{"formula": "Sr5CaSn10", "sg": "Amm2", "xc": "r2SCAN", "average distance from Ca to its 9 nearest neighbors [Å]": 3.491}